Relaxed structures from a DFT study of the etch step (*N)TiF3 + H2O(g) → *NH + TiF3(OH)(g) (H2O breaking the last Ti-N back bond; once the site has reacted with 2 HF; Ti in place of the reacting Si atom; the site also has a dative bond to *NH; the site also has a dative bond to *NH2) on β-Si3N4(0001) with 6.0 NH2 and 6.0 NH per nm²

They can include metastable forms, forms that only their symmetry keeps from distorting, and reference structures, such as a clean host or a free molecule. Many lattices were held, and may come from another functional. Learned potentials proposed many of the starting structures, and made any amorphous part.

A slab (3 F, 47 H, 68 N, 1 O, 44 Si and 1 Ti atoms), relaxed in r2SCAN+rVV10 with the first 60 atoms held:
164
Lattice="13.1581 0 0 -6.5791 11.3953 0 0 0 25" pbc="T T F"
H 10.907 0.976 6
H 6.859 1.361 6
H 1.971 1.461 6
H 4.328 4.775 6
H 0.28 5.159 6
H 8.55 5.26 6
H -2.251 8.573 6
H 6.859 8.958 6
H 1.971 9.058 6
H 4.546 1.866 6.36
H -0.657 2.727 6.36
H 9.269 3.005 6.359
H -2.033 5.664 6.36
H 5.922 6.525 6.36
H 2.689 6.803 6.359
H 4.546 9.463 6.36
H -0.657 10.323 6.36
H -3.89 10.602 6.359
N 8.772 0 7.197
Si 10.487 0.212 7.197
Si 7.731 1.379 7.197
Si 1.52 2.207 7.197
N -0.203 2.392 7.197
N 4.609 2.426 7.197
N 8.752 2.779 7.197
N 2.193 3.798 7.197
Si 3.908 4.011 7.197
Si 1.152 5.177 7.197
Si 8.099 6.006 7.197
N -1.97 6.225 7.197
N 6.376 6.191 7.197
N 2.173 6.577 7.197
N -4.386 7.597 7.197
Si -2.672 7.809 7.197
Si 7.731 8.975 7.197
Si 1.52 9.804 7.197
N -0.203 9.989 7.197
N 4.609 10.023 7.197
N -4.406 10.375 7.197
N 4.386 0 8.649
N 10.985 1.02 8.649
N 1.97 1.372 8.649
N 6.783 1.406 8.649
Si 5.059 1.591 8.649
Si -1.152 2.42 8.649
Si 9.251 3.586 8.649
N -2.193 3.799 8.649
N 4.406 4.818 8.649
N 0.203 5.205 8.649
N 8.549 5.171 8.649
Si -1.52 5.389 8.649
Si 5.427 6.218 8.649
Si 2.672 7.384 8.649
N 4.386 7.597 8.649
N -2.173 8.617 8.649
N 1.97 8.969 8.649
N 6.782 9.003 8.649
Si 5.059 9.188 8.649
Si -1.152 10.017 8.649
Si -3.908 11.183 8.649
N 8.773 0 10.108
Si 10.489 0.198 10.1
Si 7.75 1.39 10.092
Si 1.489 2.212 10.106
N -0.222 2.365 10.104
N 4.62 2.413 10.093
N 8.759 2.796 10.091
Si 3.922 4.005 10.107
Si 1.163 5.186 10.108
Si 8.086 6.008 10.096
N -1.942 6.221 10.095
N 6.361 6.196 10.088
N 2.181 6.59 10.094
N 8.77 7.596 10.112
Si -2.668 7.798 10.105
Si 7.728 8.973 10.101
Si 1.51 9.808 10.099
N -0.217 9.986 10.095
N 4.619 10.013 10.093
N -4.409 10.387 10.101
N 2.201 3.787 10.161
N 6.809 1.405 11.542
Si 5.11 1.589 11.541
N 8.548 5.188 11.542
Si -1.487 5.377 11.55
N 1.965 8.989 11.548
Si -3.863 11.157 11.54
N 10.968 1 11.553
N 1.997 1.363 11.575
Si -1.181 2.397 11.563
Si 9.249 3.612 11.551
N -2.189 3.799 11.627
N 4.403 4.829 11.553
N 0.234 5.177 11.562
Si 5.423 6.228 11.552
Si 2.663 7.413 11.554
N -2.208 8.625 11.557
N 6.787 9.025 11.551
Si 5.065 9.201 11.565
Si -1.151 9.987 11.558
N 4.384 7.61 11.652
N -2.172 11.393 11.657
H 2.628 2.042 12.025
N 4.605 2.487 12.888
N 8.745 2.742 12.924
N 6.448 6.224 12.911
N -1.996 6.252 12.911
N 2.136 6.558 12.932
N -0.153 9.975 12.929
N 4.575 10.08 12.946
Si 10.454 0.243 13.036
Si 7.729 1.371 13.005
N -0.241 2.33 12.979
Si 3.982 4.069 13.047
Si 1.143 5.167 13.047
Si 8.143 6.037 13.002
Si -2.659 7.812 13.043
Si 7.689 8.953 13.028
Si 1.537 9.801 13.024
N -4.53 10.437 12.977
N -4.371 7.641 13.12
N 8.749 -0.001 13.151
N 2.277 3.877 13.314
H 4.26 1.87 13.622
H 9.496 2.688 13.617
H -0.506 3.081 13.623
H -2.361 5.627 13.628
H 2.875 6.55 13.635
H 6.094 6.867 13.622
H 4.236 9.448 13.671
H -0.615 10.367 13.744
H -3.849 10.501 13.733
Ti 1.113 1.287 13.781
H 2.126 3.495 14.248
F 2.902 1.128 14.404
N 0.131 5.073 14.422
N 8.714 5.24 14.411
N 6.711 8.765 14.428
N 2.087 8.994 14.443
N 10.728 1.169 14.469
N 6.767 1.411 14.463
N 4.5 4.902 14.458
N -2.109 8.415 14.54
H 6.216 2.26 14.551
H 8.435 4.292 14.611
H 5.478 5.089 14.618
H -0.546 5.789 14.632
H 1.754 8.057 14.619
H -1.098 8.416 14.62
F 0.16 0.08 14.698
H 6.163 9.567 14.705
H 11.668 1.311 14.805
H -2.423 9.268 14.989
H 10.15 0.835 15.232
F 0.966 2.395 15.248
H 0.428 4.549 15.231
H 8.852 5.8 15.24
H 7.246 8.432 15.222
H 5.507 0.282 15.261
H 7.372 1.336 15.276
H 4.006 4.691 15.314
H 2.063 9.553 15.286
H 4.021 0.25 15.581
O -1.748 11.133 15.721

A slab (3 F, 47 H, 68 N, 1 O, 44 Si and 1 Ti atoms), relaxed in r2SCAN+rVV10 with the first 60 atoms held:
164
Lattice="13.1581 0 0 -6.5791 11.3953 0 0 0 25" pbc="T T F"
H 10.907 0.976 6
H 6.859 1.361 6
H 1.971 1.461 6
H 4.328 4.775 6
H 0.28 5.159 6
H 8.55 5.26 6
H -2.251 8.573 6
H 6.859 8.958 6
H 1.971 9.058 6
H 4.546 1.866 6.36
H -0.657 2.727 6.36
H 9.269 3.005 6.359
H -2.033 5.664 6.36
H 5.922 6.525 6.36
H 2.689 6.803 6.359
H 4.546 9.463 6.36
H -0.657 10.323 6.36
H -3.89 10.602 6.359
N 8.772 0 7.197
Si 10.487 0.212 7.197
Si 7.731 1.379 7.197
Si 1.52 2.207 7.197
N -0.203 2.392 7.197
N 4.609 2.426 7.197
N 8.752 2.779 7.197
N 2.193 3.798 7.197
Si 3.908 4.011 7.197
Si 1.152 5.177 7.197
Si 8.099 6.006 7.197
N -1.97 6.225 7.197
N 6.376 6.191 7.197
N 2.173 6.577 7.197
N -4.386 7.597 7.197
Si -2.672 7.809 7.197
Si 7.731 8.975 7.197
Si 1.52 9.804 7.197
N -0.203 9.989 7.197
N 4.609 10.023 7.197
N -4.406 10.375 7.197
N 4.386 0 8.649
N 10.985 1.02 8.649
N 1.97 1.372 8.649
N 6.783 1.406 8.649
Si 5.059 1.591 8.649
Si -1.152 2.42 8.649
Si 9.251 3.586 8.649
N -2.193 3.799 8.649
N 4.406 4.818 8.649
N 0.203 5.205 8.649
N 8.549 5.171 8.649
Si -1.52 5.389 8.649
Si 5.427 6.218 8.649
Si 2.672 7.384 8.649
N 4.386 7.597 8.649
N -2.173 8.617 8.649
N 1.97 8.969 8.649
N 6.782 9.003 8.649
Si 5.059 9.188 8.649
Si -1.152 10.017 8.649
Si -3.908 11.183 8.649
N 8.769 0.003 10.102
Si 10.481 0.2 10.081
Si 7.73 1.384 10.102
Si 1.512 2.215 10.09
N -0.219 2.393 10.107
N 4.637 2.42 10.1
N 8.758 2.786 10.096
N 2.194 3.803 10.142
Si 3.913 3.999 10.104
Si 1.16 5.191 10.115
Si 8.087 6.003 10.098
N -1.947 6.213 10.103
N 6.36 6.182 10.093
N 2.176 6.598 10.094
N 8.775 7.587 10.109
Si -2.666 7.796 10.105
Si 7.739 8.972 10.095
Si 1.509 9.81 10.094
N -0.22 9.988 10.104
N 4.624 10.021 10.095
N -4.391 10.368 10.097
N 2.057 1.357 11.442
N 10.946 1.021 11.532
Si 9.252 3.601 11.545
N 8.55 5.178 11.548
Si 2.681 7.427 11.535
N 2.003 9.006 11.535
N 6.792 8.986 11.538
N 6.79 1.365 11.553
Si 5.076 1.577 11.558
Si -1.164 2.389 11.569
N -2.183 3.793 11.644
N 4.377 4.827 11.553
N 0.232 5.204 11.588
Si -1.489 5.377 11.562
Si 5.412 6.213 11.55
N 4.398 7.613 11.646
N -2.19 8.6 11.568
Si 5.086 9.197 11.557
Si -1.155 9.989 11.572
Si -3.913 11.174 11.557
N -2.191 11.377 11.708
H 2.338 1.979 12.196
Si 10.426 0.215 12.949
N 4.563 2.49 12.913
H 0.705 2.69 12.879
N 8.71 2.74 12.917
N -2.023 6.237 12.947
N 6.417 6.18 12.93
N 2.166 6.597 12.919
N -4.507 10.358 12.949
Si 7.707 1.36 13.039
N -0.216 2.251 13.005
Si 3.926 4.071 13.042
Si 8.107 6.015 12.995
Si -2.697 7.805 13.029
Si 7.695 8.943 13.017
Si 1.533 9.779 13.018
N -0.154 9.952 12.951
N 4.609 10.091 12.952
Si 1.144 5.25 13.085
N 8.763 7.596 13.103
N 2.167 11.379 13.126
N 2.215 3.909 13.287
H -2.401 5.585 13.631
H 2.892 6.606 13.633
H 6.077 6.85 13.624
H 4.257 9.456 13.67
H 4.484 1.938 13.759
H 8.916 3.246 13.771
H -0.684 9.604 13.753
H -4.123 10.674 13.832
H 4.3 0.01 14.059
H 2.06 3.325 14.105
H 10.467 2.082 14.292
N 10.933 1.177 14.37
N 6.727 8.764 14.427
N 2.09 8.997 14.448
N 6.914 1.508 14.547
N 4.419 4.894 14.464
N 8.62 5.204 14.455
N 0.27 5.379 14.547
H -0.556 5.958 14.491
N -2.141 8.517 14.49
H 1.771 8.058 14.646
Ti -0.133 1.535 14.745
H 6.294 2.301 14.653
H 5.377 5.125 14.665
H 6.213 9.573 14.751
F 1.717 1.557 14.885
H 7.968 4.55 14.873
O 4.097 0.102 15.006
H 6.462 0.698 14.95
H -1.431 8.062 15.044
H -2.58 9.283 14.982
H 3.301 0.66 15.056
H 0.067 4.555 15.097
H 10.56 0.734 15.21
H 8.929 5.85 15.173
H 7.264 8.39 15.201
H 3.836 4.83 15.285
H 2.048 9.577 15.276
F 6.261 11.31 15.547
F -0.505 2.831 15.92

A slab (3 F, 47 H, 68 N, 1 O, 44 Si and 1 Ti atoms), relaxed in r2SCAN+rVV10 with the first 60 atoms held:
164
Lattice="13.1581 0 0 -6.5791 11.3953 0 0 0 25" pbc="T T F"
H 10.907 0.976 6
H 6.859 1.361 6
H 1.971 1.461 6
H 4.328 4.775 6
H 0.28 5.159 6
H 8.55 5.26 6
H -2.251 8.573 6
H 6.859 8.958 6
H 1.971 9.058 6
H 4.546 1.866 6.36
H -0.657 2.727 6.36
H 9.269 3.005 6.359
H -2.033 5.664 6.36
H 5.922 6.525 6.36
H 2.689 6.803 6.359
H 4.546 9.463 6.36
H -0.657 10.323 6.36
H -3.89 10.602 6.359
N 8.772 0 7.197
Si 10.487 0.212 7.197
Si 7.731 1.379 7.197
Si 1.52 2.207 7.197
N -0.203 2.392 7.197
N 4.609 2.426 7.197
N 8.752 2.779 7.197
N 2.193 3.798 7.197
Si 3.908 4.011 7.197
Si 1.152 5.177 7.197
Si 8.099 6.006 7.197
N -1.97 6.225 7.197
N 6.376 6.191 7.197
N 2.173 6.577 7.197
N -4.386 7.597 7.197
Si -2.672 7.809 7.197
Si 7.731 8.975 7.197
Si 1.52 9.804 7.197
N -0.203 9.989 7.197
N 4.609 10.023 7.197
N -4.406 10.375 7.197
N 4.386 0 8.649
N 10.985 1.02 8.649
N 1.97 1.372 8.649
N 6.783 1.406 8.649
Si 5.059 1.591 8.649
Si -1.152 2.42 8.649
Si 9.251 3.586 8.649
N -2.193 3.799 8.649
N 4.406 4.818 8.649
N 0.203 5.205 8.649
N 8.549 5.171 8.649
Si -1.52 5.389 8.649
Si 5.427 6.218 8.649
Si 2.672 7.384 8.649
N 4.386 7.597 8.649
N -2.173 8.617 8.649
N 1.97 8.969 8.649
N 6.782 9.003 8.649
Si 5.059 9.188 8.649
Si -1.152 10.017 8.649
Si -3.908 11.183 8.649
N 8.774 0.017 10.1
Si 10.489 0.208 10.09
Si 7.732 1.395 10.102
Si 1.503 2.204 10.107
N -0.228 2.406 10.125
N 4.607 2.417 10.095
N 8.758 2.796 10.099
Si 3.902 4.003 10.11
Si 1.154 5.191 10.121
Si 8.077 5.994 10.102
N -1.949 6.215 10.099
N 6.351 6.168 10.099
N 2.176 6.595 10.092
N 8.77 7.572 10.114
Si -2.672 7.795 10.099
Si 7.744 8.96 10.088
Si 1.513 9.825 10.085
N -0.212 9.987 10.093
N 4.626 10.025 10.092
N -4.353 10.319 10.069
N 2.184 3.798 10.156
N 1.942 1.28 11.478
Si 5.066 1.577 11.545
Si 2.684 7.452 11.513
N 2.005 9.026 11.523
N 6.8 8.991 11.537
Si 5.094 9.191 11.543
Si -1.162 9.995 11.547
Si -3.883 11.142 11.523
N 10.965 1.02 11.553
N 6.788 1.403 11.554
Si -1.177 2.416 11.596
Si 9.243 3.609 11.554
N -2.196 3.814 11.649
N 4.364 4.813 11.576
N 0.228 5.23 11.601
N 8.525 5.176 11.56
Si -1.498 5.396 11.567
Si 5.399 6.202 11.555
N 4.399 7.612 11.624
N -2.199 8.606 11.556
N -2.182 11.386 11.606
H 1.151 1.258 12.126
N 4.523 2.454 12.906
N 8.728 2.73 12.926
N 6.403 6.21 12.938
N -2.042 6.259 12.943
N 2.154 6.669 12.907
N -0.168 9.956 12.926
N 4.592 10.063 12.935
N -4.424 10.325 12.922
Si 10.424 0.193 12.955
Si 7.707 1.361 13.032
N -0.214 2.317 13.035
H 0.66 2.872 12.958
Si 8.095 6.016 13.012
Si -2.713 7.832 13.02
Si 7.711 8.97 13.015
Si 1.513 9.784 13.005
Si 3.909 4.039 13.07
Si 1.13 5.337 13.098
N 8.748 7.601 13.138
N 2.158 11.377 13.108
N 2.199 4.004 13.393
H -2.465 5.611 13.609
H 6.057 6.872 13.633
H 4.244 9.422 13.646
H 2.408 1.702 13.702
H 4.539 1.891 13.747
H 2.801 6.803 13.675
H 9.189 3.064 13.763
H -0.731 9.743 13.752
H -4.272 10.853 13.775
H 2.06 3.707 14.358
N 8.632 5.206 14.446
N 6.747 8.911 14.446
N 10.937 0.972 14.46
O 2.055 1.242 14.49
N 6.903 1.474 14.543
N 0.239 5.506 14.542
H -0.683 5.908 14.471
N -2.153 8.612 14.47
N 2.045 9.015 14.463
N 4.539 4.632 14.559
H 5.497 4.954 14.571
H 6.295 2.261 14.725
H 1.613 8.132 14.711
H 6.252 9.754 14.706
H 10.241 1.635 14.792
H 8.133 4.39 14.773
Ti -0.32 2.002 14.914
H 6.538 0.633 14.966
H -1.49 8.09 15.029
H 3.961 5.228 15.135
H -2.851 9.038 15.063
H 10.975 0.242 15.171
H 8.822 5.823 15.226
H 7.267 8.574 15.248
H 2.354 1.751 15.256
H 0.279 4.798 15.261
H 2.029 9.644 15.257
F -1.552 3.146 15.586
F -0.119 0.433 15.815
F 0.92 3.016 15.864

A slab (3 F, 47 H, 68 N, 1 O, 44 Si and 1 Ti atoms), relaxed in r2SCAN+rVV10 with the first 60 atoms held:
164
Lattice="13.1581 0 0 -6.5791 11.3953 0 0 0 25" pbc="T T F"
H 10.907 0.976 6
H 6.859 1.361 6
H 1.971 1.461 6
H 4.328 4.775 6
H 0.28 5.159 6
H 8.55 5.26 6
H -2.251 8.573 6
H 6.859 8.958 6
H 1.971 9.058 6
H 4.546 1.866 6.36
H -0.657 2.727 6.36
H 9.269 3.005 6.359
H -2.033 5.664 6.36
H 5.922 6.525 6.36
H 2.689 6.803 6.359
H 4.546 9.463 6.36
H -0.657 10.323 6.36
H -3.89 10.602 6.359
N 8.772 0 7.197
Si 10.487 0.212 7.197
Si 7.731 1.379 7.197
Si 1.52 2.207 7.197
N -0.203 2.392 7.197
N 4.609 2.426 7.197
N 8.752 2.779 7.197
N 2.193 3.798 7.197
Si 3.908 4.011 7.197
Si 1.152 5.177 7.197
Si 8.099 6.006 7.197
N -1.97 6.225 7.197
N 6.376 6.191 7.197
N 2.173 6.577 7.197
N -4.386 7.597 7.197
Si -2.672 7.809 7.197
Si 7.731 8.975 7.197
Si 1.52 9.804 7.197
N -0.203 9.989 7.197
N 4.609 10.023 7.197
N -4.406 10.375 7.197
N 4.386 0 8.649
N 10.985 1.02 8.649
N 1.97 1.372 8.649
N 6.783 1.406 8.649
Si 5.059 1.591 8.649
Si -1.152 2.42 8.649
Si 9.251 3.586 8.649
N -2.193 3.799 8.649
N 4.406 4.818 8.649
N 0.203 5.205 8.649
N 8.549 5.171 8.649
Si -1.52 5.389 8.649
Si 5.427 6.218 8.649
Si 2.672 7.384 8.649
N 4.386 7.597 8.649
N -2.173 8.617 8.649
N 1.97 8.969 8.649
N 6.782 9.003 8.649
Si 5.059 9.188 8.649
Si -1.152 10.017 8.649
Si -3.908 11.183 8.649
N 8.768 0.013 10.098
Si 10.485 0.207 10.095
Si 7.74 1.399 10.101
Si 1.483 2.243 10.058
N -0.227 2.371 10.12
N 4.598 2.409 10.094
N 8.764 2.796 10.098
Si 3.915 4.007 10.109
Si 1.151 5.205 10.128
Si 8.085 5.996 10.102
N -1.942 6.218 10.104
N 6.361 6.169 10.089
N 2.183 6.592 10.086
N 8.772 7.583 10.105
Si -2.67 7.793 10.102
Si 7.732 8.96 10.094
Si 1.511 9.819 10.09
N -0.217 9.993 10.096
N 4.624 10.024 10.086
N -4.405 10.373 10.098
N 2.19 3.801 10.156
N 1.961 1.352 11.549
Si 5.087 1.583 11.547
Si 5.415 6.204 11.547
Si 2.694 7.443 11.515
N 1.993 9.008 11.522
N 6.792 8.977 11.532
Si 5.088 9.18 11.536
N 4.39 0.001 11.612
N 10.95 1.005 11.561
N 6.796 1.431 11.557
Si -1.17 2.385 11.624
Si 9.263 3.606 11.557
N -2.175 3.802 11.641
N 4.393 4.802 11.567
N 0.238 5.241 11.605
N 8.541 5.175 11.553
Si -1.487 5.389 11.576
N 4.406 7.601 11.598
N -2.228 8.63 11.559
Si -1.16 9.997 11.554
Si -3.874 11.101 11.571
H 2.578 1.987 12.089
H 1.06 1.385 12.175
N 4.428 2.433 12.879
N 8.76 2.725 12.936
N 6.419 6.2 12.918
N -2.032 6.259 12.946
N 2.216 6.629 12.9
N -0.175 9.958 12.929
N 4.574 10.036 12.917
Si 10.421 0.167 12.972
Si 7.722 1.366 13.038
N -0.16 2.179 12.981
H 0.529 2.938 13.008
Si 8.109 6.015 13.01
Si -2.708 7.823 13.027
Si 7.698 8.959 13.017
Si 1.51 9.774 13.01
N -4.479 10.373 12.981
Si 3.906 4.067 13.064
Si 1.156 5.329 13.112
N 8.753 7.61 13.111
N 2.146 11.37 13.096
N 2.207 3.976 13.336
H -2.424 5.607 13.63
H 2.909 6.69 13.64
H 6.04 6.805 13.644
H 4.267 9.395 13.647
H 4.272 1.83 13.681
H 9.368 2.933 13.723
H -0.73 9.664 13.74
H -4.8 11.029 13.716
H 1.998 3.453 14.189
N 8.645 5.237 14.441
H -0.63 5.968 14.45
N 6.711 8.865 14.426
N 2.045 8.995 14.449
N 10.919 0.842 14.518
N 6.87 1.48 14.516
N 4.503 4.822 14.478
N -2.153 8.617 14.463
N 0.286 5.56 14.553
H 6.245 2.263 14.654
H 8.317 4.328 14.726
H 5.482 4.98 14.655
H 1.677 8.079 14.674
H 6.308 9.752 14.707
H 6.47 0.637 14.904
O 0.659 0.404 14.963
H 10.214 1.425 14.964
Ti -0.443 1.986 15.032
F -1.675 3.392 15.044
H -2.818 9.198 14.954
H -1.6 8.07 15.11
H 11.056 0.063 15.161
H 0.251 4.792 15.211
H 8.884 5.813 15.234
H 7.216 8.465 15.209
H 3.946 4.763 15.317
H 2.029 9.597 15.263
F 0.963 3.031 15.613
H 0.836 0.13 15.871
F 12.176 1.431 16.696

A slab (3 F, 47 H, 68 N, 1 O, 44 Si and 1 Ti atoms), relaxed in r2SCAN+rVV10 with the first 60 atoms held:
164
Lattice="13.1581 0 0 -6.5791 11.3953 0 0 0 25" pbc="T T F"
H 10.907 0.976 6
H 6.859 1.361 6
H 1.971 1.461 6
H 4.328 4.775 6
H 0.28 5.159 6
H 8.55 5.26 6
H -2.251 8.573 6
H 6.859 8.958 6
H 1.971 9.058 6
H 4.546 1.866 6.36
H -0.657 2.727 6.36
H 9.269 3.005 6.359
H -2.033 5.664 6.36
H 5.922 6.525 6.36
H 2.689 6.803 6.359
H 4.546 9.463 6.36
H -0.657 10.323 6.36
H -3.89 10.602 6.359
N 8.772 0 7.197
Si 10.487 0.212 7.197
Si 7.731 1.379 7.197
Si 1.52 2.207 7.197
N -0.203 2.392 7.197
N 4.609 2.426 7.197
N 8.752 2.779 7.197
N 2.193 3.798 7.197
Si 3.908 4.011 7.197
Si 1.152 5.177 7.197
Si 8.099 6.006 7.197
N -1.97 6.225 7.197
N 6.376 6.191 7.197
N 2.173 6.577 7.197
N -4.386 7.597 7.197
Si -2.672 7.809 7.197
Si 7.731 8.975 7.197
Si 1.52 9.804 7.197
N -0.203 9.989 7.197
N 4.609 10.023 7.197
N -4.406 10.375 7.197
N 4.386 0 8.649
N 10.985 1.02 8.649
N 1.97 1.372 8.649
N 6.783 1.406 8.649
Si 5.059 1.591 8.649
Si -1.152 2.42 8.649
Si 9.251 3.586 8.649
N -2.193 3.799 8.649
N 4.406 4.818 8.649
N 0.203 5.205 8.649
N 8.549 5.171 8.649
Si -1.52 5.389 8.649
Si 5.427 6.218 8.649
Si 2.672 7.384 8.649
N 4.386 7.597 8.649
N -2.173 8.617 8.649
N 1.97 8.969 8.649
N 6.782 9.003 8.649
Si 5.059 9.188 8.649
Si -1.152 10.017 8.649
Si -3.908 11.183 8.649
Si 10.474 0.2 10.082
Si 7.731 1.39 10.104
Si 1.513 2.23 10.079
N -0.219 2.379 10.111
N 4.632 2.418 10.096
N 8.764 2.791 10.101
N 2.2 3.81 10.132
Si 3.922 4.003 10.111
Si 1.162 5.196 10.117
Si 8.086 6.004 10.1
N -1.951 6.207 10.102
N 6.361 6.186 10.093
N 2.18 6.6 10.096
N 8.774 7.591 10.121
Si -2.666 7.79 10.099
Si 7.735 8.974 10.1
Si 1.502 9.806 10.097
N -0.221 9.98 10.095
N 4.622 10.021 10.097
N -4.403 10.375 10.093
N 2.181 11.394 10.108
N 10.915 1.03 11.528
N 2.055 1.376 11.454
Si 2.675 7.419 11.549
Si -3.901 11.176 11.544
N 6.792 1.393 11.558
Si 5.077 1.577 11.554
Si -1.163 2.382 11.58
Si 9.265 3.608 11.551
N 4.413 4.805 11.569
N 0.234 5.211 11.584
N 8.561 5.188 11.554
Si -1.479 5.383 11.567
Si 5.414 6.215 11.554
N 4.394 7.617 11.647
N -2.181 8.605 11.552
N 1.956 8.99 11.552
N 6.798 8.999 11.551
Si 5.086 9.201 11.563
Si -1.164 9.999 11.551
N -2.165 3.792 11.681
N -2.187 11.38 11.652
H 2.532 2.019 12.086
H 0.715 1.684 12.559
N 4.504 2.436 12.919
N 8.722 2.75 12.919
N 6.434 6.217 12.92
N -2.033 6.259 12.93
N 2.181 6.568 12.924
N -0.175 9.976 12.945
N 4.592 10.102 12.949
N -4.512 10.395 12.94
Si 10.414 0.228 12.958
Si 7.707 1.384 13.042
N -0.158 2.108 12.959
Si 8.12 6.032 13.002
Si -2.687 7.836 13.011
Si 7.705 8.972 13.034
Si 1.521 9.79 13.025
Si 3.935 4.052 13.064
Si 1.149 5.218 13.087
N -4.379 7.618 13.16
N 2.151 11.391 13.156
N 2.243 3.926 13.292
H -2.366 5.615 13.642
H 2.906 6.571 13.639
H 6.081 6.871 13.621
H 4.269 1.796 13.68
H 4.256 9.467 13.674
H -0.596 10.545 13.674
H 1.938 3.084 13.76
H 8.909 3.266 13.771
H -4.004 10.678 13.771
H 10.419 2.087 14.304
N 10.896 1.189 14.389
N 6.722 8.803 14.435
N 2.086 8.996 14.444
N 6.878 1.556 14.527
H 6.121 2.229 14.527
N 4.476 4.895 14.458
N 8.596 5.19 14.458
N 0.254 5.382 14.527
H -0.541 6.002 14.505
N -2.207 8.672 14.474
H 5.447 5.1 14.631
H 1.779 8.049 14.629
H -1.203 8.675 14.627
Ti -0.171 1.575 14.76
H 7.929 4.525 14.835
H 6.223 9.622 14.759
F 1.666 1.559 14.966
H -2.465 10.527 14.981
H 6.573 0.753 15.058
H 0.07 4.588 15.123
O 4.182 0.097 15.156
H 10.516 0.751 15.227
H 8.884 5.806 15.208
H 7.235 8.41 15.215
H 3.945 4.733 15.302
H -2.659 8.255 15.283
H 2.075 9.558 15.285
H 3.312 0.399 15.453
F 6.272 11.342 15.567
F -0.664 2.903 15.848

A slab (3 F, 47 H, 68 N, 1 O, 44 Si and 1 Ti atoms), relaxed in r2SCAN+rVV10 with the first 60 atoms held:
164
Lattice="13.1581 0 0 -6.5791 11.3953 0 0 0 25" pbc="T T F"
H 10.907 0.976 6
H 6.859 1.361 6
H 1.971 1.461 6
H 4.328 4.775 6
H 0.28 5.159 6
H 8.55 5.26 6
H -2.251 8.573 6
H 6.859 8.958 6
H 1.971 9.058 6
H 4.546 1.866 6.36
H -0.657 2.727 6.36
H 9.269 3.005 6.359
H -2.033 5.664 6.36
H 5.922 6.525 6.36
H 2.689 6.803 6.359
H 4.546 9.463 6.36
H -0.657 10.323 6.36
H -3.89 10.602 6.359
N 8.772 0 7.197
Si 10.487 0.212 7.197
Si 7.731 1.379 7.197
Si 1.52 2.207 7.197
N -0.203 2.392 7.197
N 4.609 2.426 7.197
N 8.752 2.779 7.197
N 2.193 3.798 7.197
Si 3.908 4.011 7.197
Si 1.152 5.177 7.197
Si 8.099 6.006 7.197
N -1.97 6.225 7.197
N 6.376 6.191 7.197
N 2.173 6.577 7.197
N -4.386 7.597 7.197
Si -2.672 7.809 7.197
Si 7.731 8.975 7.197
Si 1.52 9.804 7.197
N -0.203 9.989 7.197
N 4.609 10.023 7.197
N -4.406 10.375 7.197
N 4.386 0 8.649
N 10.985 1.02 8.649
N 1.97 1.372 8.649
N 6.783 1.406 8.649
Si 5.059 1.591 8.649
Si -1.152 2.42 8.649
Si 9.251 3.586 8.649
N -2.193 3.799 8.649
N 4.406 4.818 8.649
N 0.203 5.205 8.649
N 8.549 5.171 8.649
Si -1.52 5.389 8.649
Si 5.427 6.218 8.649
Si 2.672 7.384 8.649
N 4.386 7.597 8.649
N -2.173 8.617 8.649
N 1.97 8.969 8.649
N 6.782 9.003 8.649
Si 5.059 9.188 8.649
Si -1.152 10.017 8.649
Si -3.908 11.183 8.649
N 8.76 0 10.103
Si 10.472 0.2 10.078
Si 7.732 1.391 10.102
Si 1.513 2.225 10.084
N -0.218 2.375 10.112
N 4.63 2.419 10.095
N 8.761 2.793 10.101
N 2.202 3.805 10.134
Si 3.923 4.006 10.111
Si 1.162 5.191 10.118
Si 8.086 6.006 10.098
N -1.952 6.212 10.099
N 6.36 6.188 10.094
N 2.181 6.598 10.096
N 8.77 7.592 10.108
Si -2.671 7.795 10.103
Si 7.732 8.973 10.098
Si 1.503 9.807 10.095
N -0.22 9.977 10.097
N 4.62 10.021 10.096
N -4.397 10.372 10.1
N 10.913 1.032 11.523
N 2.048 1.372 11.474
Si 2.675 7.42 11.548
N 1.967 8.996 11.548
N 6.791 9 11.547
Si -3.888 11.177 11.545
N 6.794 1.391 11.553
Si 5.084 1.583 11.551
Si -1.174 2.389 11.573
Si 9.255 3.614 11.554
N 4.409 4.814 11.567
N 0.233 5.199 11.581
N 8.56 5.195 11.552
Si -1.481 5.379 11.556
Si 5.418 6.219 11.559
N -2.204 8.616 11.558
Si 5.082 9.204 11.563
Si -1.163 9.99 11.553
N -2.177 11.384 11.65
N -2.174 3.792 11.664
N 4.394 7.619 11.654
H 2.557 2.017 12.081
H 0.707 1.747 12.586
N 4.504 2.45 12.907
N 8.711 2.763 12.931
N 6.441 6.221 12.927
N -2.018 6.256 12.91
N 2.171 6.575 12.923
N -0.168 9.962 12.94
Si 10.407 0.234 12.951
Si 7.702 1.389 13.041
N -0.185 2.138 12.97
Si 8.135 6.055 12.997
Si -2.669 7.822 13.04
Si 7.714 8.979 13.022
Si 1.525 9.792 13.022
N 4.595 10.111 12.953
N -4.475 10.416 12.986
N 8.727 0 13.142
Si 3.929 4.061 13.061
Si 1.141 5.224 13.087
N -4.373 7.646 13.104
N 2.237 3.93 13.293
H 2.893 6.581 13.641
H 6.098 6.891 13.618
H -4.817 11.112 13.646
H 4.34 1.83 13.7
H 1.931 3.081 13.748
H -2.192 5.642 13.698
H 4.243 9.478 13.672
H -0.63 10.38 13.74
H 8.804 3.346 13.761
H 10.351 2.123 14.21
H -2.889 11.056 14.229
N 10.85 1.242 14.367
N 6.741 8.832 14.429
N 2.096 9.01 14.445
N 6.874 1.559 14.529
N 4.471 4.896 14.455
N 8.611 5.229 14.457
N 0.262 5.392 14.535
H 6.222 2.335 14.557
H 5.428 5.159 14.616
H -0.45 6.1 14.612
H 1.793 8.065 14.638
N -2.169 8.42 14.562
H -1.18 8.562 14.714
H 6.195 9.63 14.727
Ti -0.255 1.629 14.778
F 1.599 1.497 14.901
H 7.883 4.718 14.944
O 4.083 0.122 14.992
H 6.411 0.768 14.957
H -2.692 9.143 15.037
H 9.103 5.809 15.126
H 10.432 0.836 15.204
H 0.076 4.618 15.155
H 7.276 8.49 15.219
H 3.924 4.792 15.297
H 2.081 9.579 15.281
H 3.319 0.573 15.381
F 6.193 11.377 15.543
F -0.685 2.952 15.895
